bare Mo(110) slab, reaction SiH2(NEt2)2 → SiH(NEt2)2* + H* (SiH2(NEt2)2 = bis(diethylamino)silane) at a full inhibitor layer of aniline (bound by aniline → C6H6N* + ½ H2; 2.6 per nm²), 1.54 nm² cell by r²SCAN+rVV10 => Bader charge on the reacting Mo atom in the transition state 0.41 e, Bader charge on the reacting Si atom in the transition state 2.27 e, Bader charge on the reacting H atom in the transition state -0.33 e